Calculated properties

* ScGaO₃ (C2/m): PBE0 computed energy gap 6.06 eV
* Ca2P2O7·2H2O (P-1): HSE computed energy gap 7.13 eV
* BaIn₂Sb₄ (Pnma): GW (G₀W₀@HSE06) computed energy gap 0.61 eV; vs lab value: band gap 0.1 eV (approximate)
* B1 SrO: r²SCANh computed energy gap 4.61 eV; vs lab value: band gap 5.8 eV